DFT results

clean W(110), reaction MoO2Cl2 → MoOCl2* + O* at a full inhibitor layer of butanethiol (bound by BuSH → C4H9* + S* + ½ H2; 2.7 per nm²), 1.48 nm² supercell by optB88-vdW//r²SCAN+rVV10 (remark: not checked against measurements; the inhibitors move aside, over an unknown barrier) => reaction energy (from the separated reactants to the adsorbed products) -2.96 eV
monoclinic ordered Hf$_{0.5}$Zr$_{0.5}$O$_{2}$ (space group Pc, #7), Hf-site Cu (Cu$_{\mathrm{Hf}}$), polar orthorhombic phase, Hf and Zr in alternate (001) planes, charge -1, spin 1, about C1 symmetry, nucleus: Zr with 7 O at 2.04 to 2.28 Å, 3.5 Å from the atom with the most spin by HSE06 (remark: hardly checked against measurements for such a metal; the isotropic part lacks core polarization) => axial ⁹¹Zr hyperfine coupling b (A∥ = a + 2b) -1.45 MHz
clean TiN(100) surface, reaction [C4H10O3Si]H* + MoO2Cl2 → [C4H10O3Si]MoOCl2(OH)* at a full inhibitor layer of butyltrihydroxysilane (bound by Si(nBu)(OH)3 → SiC4H11O3* + ½ H2; 5.6 per nm²), 10 Pa gas pressure, 1.78 nm² cell by transition-state theory on optB88-vdW//r²SCAN+rVV10 (remark: not checked against measurements; a higher saddle may lie on the way; the product can fall back, so it assumes a further step that takes 1 s; with estimated vibrations) => log10 of the net rate per site in s⁻¹, ignoring competing reactions (250 °C) -35.0, log10 of the net rate per site in s⁻¹, ignoring competing reactions (400 °C) -30.6, log10 of the net rate per site in s⁻¹, ignoring competing reactions (550 °C) -27.8
orthorhombic NiSi (nickel monosilicide) (space group Pnma, #62), MnP-type, b < a < c, uniaxial tension along [100], all other stress components relaxed by r2SCAN (remark: past the peak, where the crystal may have given way) => strain energy (at 4.4% tensile strain) 10.0 meV/atom
*NH$_{2}$N → *NHN + *H over Ir(111) by harmonic transition-state theory on rev-vdW-DF2 (remark: this method missed its lab check on barriers) => log10 of the forward rate constant in s⁻¹ (200 °C) 4.2, log10 of the forward rate constant in s⁻¹ (300 °C) 5.8, log10 of the forward rate constant in s⁻¹ (400 °C) 6.9, log10 of the backward rate constant in s⁻¹ (300 °C, per site at unit coverages) 4.7
β-phase ZrF$_{4}$(100), reaction Zr(HCOO)2* + 2 F* → Zr vacancy + ZrF2(HCOO)2(g) at a top Zr atom (originally bonded to 6 F), 1.54 nm² surface cell by rev-vdW-DF2//r²SCAN+rVV10 (remark: not checked against measurements) => desorption energy of the etch product 3.37 eV
reaction Rh(EtCp)* + O* → Rh(cyclo[C(CHCH3)CHCHCHCH])* + OH* on Rh(211) by rev-vdW-DF2 => C-H distance in the transition state (breaking bond) 1.43 Å, H-O distance in the transition state (forming bond) 1.16 Å, magnitude of the transition state's imaginary frequency (rigid slab) 1106 cm-1, net Bader charge on the adsorbate in the transition state -0.34 e, zero-point correction to the forward barrier -0.12 eV
the reaction cyclo[CCHCHCHCHCH]* → CHCHCHCHCHC* on Al-terminated γ-TiAl(110) by optB88-vdW//rev-vdW-DF2 (remark: the same calculation in rev-vdW-DF2 missed its lab check) => activation barrier from the adsorbed reactant 0.74 eV
gas-phase dissociation GaMe2(NCO) → GaMe(NCO) + CH3 by CCSD(T)//ωB97X-D3(BJ) (remark: not checked against measurements) => bond dissociation energy at 0 K 3.26 eV
rutile-phase TiO$_{2}$ containing 2 Ga in place of Ti and 1 vacant O site per 24 formula units, lowest arrangement found, stress-free, space group Amm2, the ideal rutile cell's axes a ≤ b by PBEsol (remark: not checked against measurements; its symmetry isn't settled) => lattice constant a 4.593 Å, lattice constant b 4.593 Å, lattice constant c 2.945 Å, volume per formula unit 31.06 Å³, largest deviation of a cell angle from 90° 0.7 degrees
splitting of surface-bound NH$_{3}$ into surface-bound NH$_{2}$ and one H adatom on Mo(110) with C6H5C2H5 preadsorbed at an areal density of 1.1 nm⁻², 1.75 nm² cell, PhEt: ethylbenzene by r²SCAN+rVV10//rev-vdW-DF2 (remark: the same calculation in rev-vdW-DF2 missed its lab check on clean surfaces' barriers) => activation barrier from the adsorbed reactant 0.77 eV, reverse activation barrier from the separately adsorbed products 1.74 eV
β-Ga$_{2}$O$_{3}$ (C2/m) with 4.17% Si occupancy of the Ga sublattice (N_Si = 1.6×10²¹ cm⁻³), neutral dopant in a periodic supercell, site coordinated by 4 O, undoped r2SCAN lattice parameters, C$_{s}$ site symmetry, without SOC by TASK on r²SCAN geometries (remark: the same calculation in HSE06 missed its lab check) => Fermi level above the valence band edge 5.282 eV, rise of the absorption edge 1.239 eV, optical effective mass of the electrons 0.497 m_e, unscreened plasma energy 2.10 eV
the gas-phase dissociation Cr(PF3)⁺ → Cr⁺ + PF3 by ωB97M-V//ωB97X-D3(BJ) (remark: not checked against measurements) => dissociation energy at 0 K 0.81 eV
gas-phase dissociative ionization e⁻ + Si(NEt2)(OMe)2 → Si(NEt2)(OMe)⁺ + OCH3 + 2 e⁻ by PBE0-D3(BJ)//ωB97X-D3(BJ) (remark: not checked against measurements) => thermochemical threshold energy at 0 K 10.37 eV
β-Si$_{3}$N$_{4}$(0001) functionalized with NH$_{2}$ at 6.0/nm² and NH at 6.0/nm², band of the antisymmetric Si-N stretch of NH bonded to two Si (mixed with the bend of NH bonded to two Si; one mode per cell) at the reacting site after the step N-H* + MoCl5 → N-MoCl4* + HCl, cell area 1.5 nm² by r²SCAN+rVV10 (remark: the product may have lower forms; less sure, as it couples to atoms that were held) => share of the named motion in the band 57 %
4H-carborundum, C-site Li (Li$_{\mathrm{C}}$), 4H structure, lithium shifted off the quasicubic carbon site to an interstitial-like position next to the vacancy, 1×10²⁰ defects per cm³ in the +3 charge state, ignoring scattering by free carriers by HSE06 (partly with r²SCAN force constants) + T-matrix and Boltzmann transport (remark: the same calculation in r2SCAN missed its lab check on dopants that give free carriers; the defect's scattering is probably a little low; from a small supercell, whose images affect the defect strongly) => lattice thermal conductivity at 300 K (perpendicular to c) 180 W/(m K), lattice thermal conductivity at 300 K (along c) 164 W/(m K)
gaseous SbF2, name: antimony difluoride by binary-encounter-Bethe (BEB) theory on Hartree-Fock orbitals with an ωB97M-V threshold (remark: not checked against measurements) => total electron-impact ionization cross section at 10 eV 0.152 Å², total electron-impact ionization cross section at 12 eV 0.394 Å², total electron-impact ionization cross section at 15 eV 0.776 Å², total electron-impact ionization cross section at 20 eV 1.66 Å², total electron-impact ionization cross section at 30 eV 3.37 Å², total electron-impact ionization cross section at 50 eV 4.92 Å²
gas-phase ion-pair formation e⁻ + TiEt → Ti⁺ + C2H5⁻ + e⁻ by r²SCAN-D4//ωB97X-D3(BJ) (remark: not checked against measurements) => thermochemical threshold energy at 0 K 9.06 eV
orthorhombic IrSi (iridium monosilicide) (space group Pnma, #62), (001) surface, outer planes as cut: Si/Si/Ir/Ir at depths of 0.0/0.8/1.7/2.3 Å, axes: 5.6 × 3.3 × 6.3 Å by optB88-vdW//rev-vdW-DF2 (remark: not checked against measurements) => surface energy (at mid-range chemical potentials) 2.4 J/m²
N-decorated O vacancy near the interface of amorphous SiO$_{2}$ on amorphous InGaZnO$_{4}$ (interface model 2), 6.6 angstroms inside the InGaZnO$_{4}$ (amorphous) from interface 1 by r2SCAN (remark: one site in one model; a nearby site is lower; a lower state of another sort isn't counted; a lower structure may be missing; not checked against measurements) => passivation reaction energy (negative if exothermic) exchanging atoms with N2 molecules (Fermi level at mid-gap of amorphous InGaZnO4) 0.46 eV, passivation reaction energy (negative if exothermic) from NH3, releasing 3/2 H2 (Fermi level at mid-gap of amorphous InGaZnO4) 1.45 eV
Na adatom on free-standing 1L 1H-MoS$_{2}$ with a MoS6 nanopore (one Mo and all six S bonded to it absent), initial adsorption site, periodic layer of 74 atoms per supercell by HSE06+rVV10 on r²SCAN+rVV10 geometries => highest filled level relative to the vacuum (on the atom's side) -5.78 eV, lowest empty level relative to the vacuum (on the atom's side) -5.02 eV
the transition state of the gas-phase protolysis TaI5 + N2H4 → Ta(NH2NH)I4 + HI, singlet path, step 2 of 2 by ωB97X-D3(BJ) => H-I distance (bond that the reaction forms) 1.72 Å, H-I Mayer bond order (bond that the reaction forms) 0.80
gaseous C3H8, name: propane by ωB97X-D3(BJ) => Hirshfeld charge on each CH3 group 0.00 e, Hirshfeld charge on the CH2 group -0.01 e
Se on Ge's site in free-standing monolayer GeSe (puckered) by rev-vdW-DF2 => most stable charge with Fermi level in mid gap -1 e